First-principles data

tetragonal MoO2 (001)/cubic Y2Ti2O7 (100)
functional: r2SCAN+rVV10
closest atomic contact across the interface: 2.01 Å
interface dipole: -0.302 eV

cubic LiCl (100)/cubic InP (100)
functional: r2SCAN+rVV10
interfacial work of separation: 0.283 J m⁻²
closest atomic contact across the interface: 2.68 Å
interface dipole: -0.226 eV

single-layer WSe2 in contact with RhTe2
functional: r2SCAN+rVV10
Wad (unrelaxed): 0.318 J m⁻²
interface distance d: 3.44 Å
work function Φ of the contact: 5.18 eV
vacuum level with the sheet relative to that without it: -0.425 eV

rock-salt LiI (110)/cubic LuNiSb (110), fit 3
functional: r2SCAN+rVV10
interfacial work of separation: 1.23 J m⁻²
closest atomic contact across the interface: 2.71 Å
interface dipole: -0.619 eV

orthorhombic CaZrO3 (010)/cubic CsPbCl3 (100)
functional: r2SCAN+rVV10
interfacial work of separation: 1.07 J m⁻²
closest atomic contact across the interface: 2.39 Å
interface dipole: -0.521 eV

orthorhombic Ag3Sn (001)/rhombohedral LiNbO3 (11-20)
functional: r2SCAN+rVV10
closest atomic contact across the interface: 2.25 Å
interface dipole: -0.0162 eV

interface between amorphous La0.6P0.4O1.9 and GaN
functional: r2SCAN meta-GGA
remark: a learned potential made the glass
insulator mass density ρ: 4.70 g cm⁻³
electronic contribution to the insulator's dielectric constant: 3.18

Fd-3m MgAl2O4(110) on P4mm BaTiO3(110)
functional: r2SCAN+rVV10
interfacial work of separation: 2.73 J m⁻²
closest atomic contact across the interface: 1.83 Å
interface dipole: 0.524 eV

wolframite InNbO4 (110)/orthorhombic GdAlO3 (100) interface
functional: r2SCAN+rVV10 with HSE06 band edges
remark: 4f levels left out
VBO (InNbO4 − GdAlO3): 0.504 eV
CBO (InNbO4 − GdAlO3): -1.46 eV

R-3m RbSmO2(10-14) on F-43m YNiSb(110)
functional: r2SCAN+rVV10 with HSE06 band edges
remark: 4f levels left out
VBO (RbSmO2 − YNiSb): -3.63 eV
CBO (RbSmO2 − YNiSb): 0.850 eV

cubic Fe (100)/cubic ZnGa2O4 (100)
functional: r2SCAN+rVV10
closest atomic contact across the interface: 1.90 Å
interface dipole: -1.36 eV

Au3Sr/amorphous ZrO2 interface
functional: r2SCAN with HSE06 band edges
remark: a learned potential made the glass; doubtful
barrier height ΦBp: 4.15 eV

P4132 Ta3Al2C(110) on Fm-3m LiI(110)
functional: r2SCAN+rVV10
closest atomic contact across the interface: 2.28 Å
interface dipole: 0.242 eV

tetragonal ZrH2 (101)/rhombohedral InF3 (0001) contact, fit 2
functional: r2SCAN+rVV10 with HSE06 band edges
remark: this method failed a lab check: a barrier's change between two metals on one substrate
barrier height ΦBn: 0.207 eV
barrier height ΦBp: 6.23 eV

Ni (001) on Hf-ended orthorhombic perovskite-structured SrHfO3 (101)
functional: r2SCAN+rVV10
interface spacing: 2.02 Å

cubic Fe4N (110)/orthorhombic YAlO3 (001) contact
functional: r2SCAN+rVV10 with HSE06 band edges
remark: this method failed a lab check: a barrier's change between two metals on one substrate
barrier height ΦBn: 4.08 eV
barrier height ΦBp: 3.27 eV

orthorhombic Ti3N2 (space group Immm)
functional: r2SCAN+rVV10
B0: 219 GPa

cubic LiCl (100)/rhombohedral LiRhO2 (0001)
functional: r2SCAN+rVV10
interfacial work of separation: 0.606 J m⁻²
closest atomic contact across the interface: 1.94 Å
interface dipole: 1.82 eV

F-43m ZnSe(110) on Fm-3m PbTe(110)
functional: r2SCAN+rVV10
interfacial work of separation: 0.297 J m⁻²
closest atomic contact across the interface: 2.71 Å
interface dipole: 0.478 eV

rhombohedral CdCl2 (0001)/rhombohedral YOF (0001), fit 3
functional: r2SCAN+rVV10
interfacial work of separation: 0.203 J m⁻²
closest atomic contact across the interface: 2.92 Å
interface dipole: 0.0796 eV

cubic MgAl2O4 (110)/cubic ZnSe (110) interface
functional: r2SCAN+rVV10 with HSE06 band edges
VBO (MgAl2O4 − ZnSe): -2.79 eV
CBO (MgAl2O4 − ZnSe): 2.14 eV

Ni on amorphous HfO2
functional: r2SCAN with HSE06 band edges
remark: a learned potential made the glass; doubtful
barrier height ΦBp: 3.66 eV

tetragonal Cd4OS3 (space group I-42m)
functional: r2SCAN+rVV10
ΔEf: -0.86 eV per atom

NiTl/amorphous HfO2 interface
functional: r2SCAN with HSE06 band edges
remark: a learned potential made the glass; doubtful
barrier height ΦBp: 3.91 eV

cubic MgAl2O4 (110)/orthorhombic CaZrO3 (001) interface
functional: r2SCAN+rVV10 with HSE06 band edges
VBO (MgAl2O4 − CaZrO3): -0.447 eV
CBO (MgAl2O4 − CaZrO3): 1.19 eV

hexagonal ZrB2 (0001)/hexagonal AlN (0001)B, fit 2
functional: r2SCAN+rVV10
closest atomic contact across the interface: 2.48 Å
interface dipole: 1.21 eV

trigonal CaO2H2 (0001)/cubic Mg3NF3 (100)
functional: r2SCAN+rVV10
interfacial work of separation: 0.688 J m⁻²
closest atomic contact across the interface: 1.68 Å
interface dipole: -1.73 eV

hexagonal CdSe (10-10)/tetragonal BaS3 (100) interface
functional: r2SCAN+rVV10 with HSE06 band edges
VBO (CdSe − BaS3): 0.0774 eV
CBO (CdSe − BaS3): -0.917 eV

tetragonal Ba2Mn3Sb2O2 (space group I4/mmm)
functional: r2SCAN meta-GGA
cell volume per atom: 22.0 Å³/atom

interface of In0.375Al0.5Ga0.125N with AlN, coherently strained to (0001)-oriented GaN
functional: HSE06 with spin–orbit coupling
CBO (AlN − In0.375Al0.5Ga0.125N): 1.90 eV
computed Eg(AlN): 5.08 eV

TaC on top of Ga2AsSb (001)
functional: r2SCAN meta-GGA
specific interface energy γi: 1.36 J m⁻²

cubic NbC (100)/orthorhombic CuTe (001)
functional: r2SCAN+rVV10
interfacial work of separation: 0.796 J m⁻²
closest atomic contact across the interface: 3.09 Å
work function difference (NbC minus CuTe): -0.965 eV